Computed values

r2SCAN+rVV10 run on diamond(111), with one H on each top C atom, after adsorbing 2.3 HF per nm², cell area 0.88 nm² (remark: a rebuilt layer, which a real surface needn't reach) finished: number of broken back bonds in the cell = 1
DFT-r2SCAN run on V_O + 2H defect close to the orthorhombic HfO2(100)/amorphous SiO2 interface, d = 0.7 Å from interface 1, in the o-HfO2 region (remark: one site in one model; the passivant doesn't stay bonded at the defect; its depth differs with its charge; the same calculation in HSE06 missed its lab check) finished: transition level above valence band of orthorhombic HfO2 (+4/+2) = 1.68 eV
CCSD(T)//ωB97X-D3(BJ) run on the gas-phase dissociative electron attachment e⁻ + NbF5(NH3) → NbF5⁻ + NH3 (remark: not checked against measurements) finished: thermochemical threshold energy at 0 K = -0.67 eV
HISS run on C-type yttrium oxide, iron substitutional on yttrium, Y sublattice position coordinated by 6 O atoms, mean separation 2.28 Å, total spin magnetization 4 μB (charge state +1), 5 μB (charge state 0) (remark: this method missed its lab check) finished: transition level above valence band (+1/0) = 1.05 eV, transition level below conduction band (+1/0) = 5.37 eV
DFT-r2SCAN run on α-gallium nitride, complex formed by a nitrogen vacancy defect and a cadmium substitutional on gallium, charge 0, atom: Ga with 3 N at 1.93 to 1.94 Å, 2.0 Å from the defect (remark: the vacancy's electrons may be shared out unevenly) finished: Bader charge of Ga (ground state) = 1.30 e, change in the Bader charge of Ga (from the perfect crystal) = -0.31 e
optB88-vdW//rev-vdW-DF2 run on surface reaction CF3C(O)2CHC(CF3)O* → hfac* + O* on rhodium (100), hfac: hexafluoroacetylacetonate (remark: the same calculation in rev-vdW-DF2 missed its lab check; the barrier may be too low, as DFT didn't follow the whole path) finished: activation barrier from the adsorbed reactant = 0.38 eV
detailed balance with unit sticking on r2SCAN+rVV10//rev-vdW-DF2 run on Ni(iPr-dad)2 adsorbed on Ni(111), iPr-dad: 1,4-diisopropyl-1,4-diazabutadiene (remark: the same calculation in rev-vdW-DF2 missed its lab check on binding energies) finished: log10 of the desorption rate constant in s⁻¹ (200 °C) = -17.2, log10 of the desorption rate constant in s⁻¹ (300 °C) = -10.4, log10 of the desorption rate constant in s⁻¹ (400 °C) = -5.6
DFT-r2SCAN run on interfacial diffusion of Si along the N-terminated Cu(111)–TiN(111) coincidence boundary, coincidence-site match of 4:3 surface cells, θ = 30°, TiN strain -2.4%, -2.4% (remark: this method missed its lab check; an idealized interface) finished: energy of the substitutional Si above the most stable state of Si there = 0.00 eV, energy of the pair of substitutional Si and a vacancy on Cu sites above the most stable state of Si there = 0.21 eV
r2SCAN+rVV10//rev-vdW-DF2 run on reaction 7 Al(CH3CH(CH2)CH3)3(g) + Zr(N(CH3)2)4(g) → ZrAl3(s) + 4 Al(CH3CH(CH2)CH3)2(N(CH3)2)(g) + 13 CH3C(CH2)CH3(g) + 13/2 H2(g) (remark: this method missed its lab check, putting depositions too far uphill) finished: electronic reaction energy = 8.35 eV, reaction free energy with each gas at 1 bar (200 °C) = -4.01 eV, reaction free energy with each gas at 1 bar (300 °C) = -6.22 eV, reaction free energy with each gas at 1 bar (400 °C) = -8.43 eV
rev-vdW-DF2 run on surface reaction CH3NH2_ads → CH2NH2_ads + H_ads on RuAl(110), Al/Ru termination (remark: not checked against measurements) finished: reaction energy (each species adsorbed separately) = -0.17 eV
RPBE//rev-vdW-DF2 run on reaction SiCl4* → SiCl3* + Cl* on Ru/Si-terminated CsCl-type RuSi(110) with 16.5 Ru per nm² preadsorbed, A = 0.97 nm² (remark: the program warned about an electronic state; the saddle is mainly another motion than the bond's breaking; DFT didn't follow the whole path; further bonds break past the saddle) finished: energy of the transition state relative to the gas-phase reactant = 0.57 eV
LAK ΔSCF on r2SCAN geometries run on amorphous ternary oxide containing indium and gallium in a mole ratio of 1 to 5, Ga atom (with a share of the trapped electrons; neighbours O at 1.89, 1.90 and 2.03 Å; nearest metal In at 2.62 Å; 2.48 Å from the defect) at interstitial H (charge -1; as a hydroxyl; nearest metals Ga at 2.5 Å, Ga at 2.5 Å, Ga at 2.6 Å, Ga at 2.6 Å and Ga at 3.0 Å) (remark: not checked against measurements; a learned potential made the glass; metals trap two of the electrons, and in HSE06 such forms are almost never as stable as charge +1; without the cell's charged background, about 0.2 eV higher per unit of positive charge) finished: core-level Ga 2p binding-energy shift (relative to its element's mean in the defect-free film) = -0.61 eV
HSE06-D3(BJ) on r2SCAN+rVV10 geometries run on parallel bilayer of CdI2-type ZnCl2 on HfS2 midway between AbC AbC and AbC BcA stacking, anion positions in capital letters, lowest plane first, strained to remove the lattice mismatch (remark: not checked against measurements) finished: electrostatic potential step (vacuum above minus below) = 52.2 mV
r2SCAN+rVV10 run on 4H-SiC(11-20), originally bare, with an adsorbed HF density of 0.9 nm⁻², cell area 1.07 nm² finished: mean Bader charge before the modification (surface Si bonded to 1 F of the added atoms) = 2.76 e, mean Bader charge after the modification (surface Si bonded to 1 F of the added atoms) = 3.07 e, mean length of the intact back bonds to C before the modification (surface Si bonded to 1 F of the added atoms) = 1.796 Å, mean length of the intact back bonds to C after the modification (surface Si bonded to 1 F of the added atoms) = 1.859 Å
DD-r2SCAN run on wurtzite ZnO (P63mc), In on Zn's site next to a vacancy of Zn, net spin 1 μB at charge 0 and 0 μB at charge -1 finished: mass-weighted displacement ΔQ between the charge states (0/-1) = 2.55 amu^½ Å, largest displacement of an atom between the charge states (0/-1) = 0.17 Å
DLPNO-CCSD(T)/CBS//B3LYP-D4 plus ωB97M-V/SMD solvation with no outer waters run on ligand substitution [Au(NO3)(H2O)3]²⁺ + NO3⁻ ⇄ [Au(NO3)2(H2O)2]⁺ + H2O in aqueous medium, ligand, in any protonation state: nitrate (remark: the same calculation in ωB97M-V/SMD missed its lab check; the method's mean absolute error on like measurements is 9.5 log units) finished: log10 of the binding constant at 25 °C = 11.4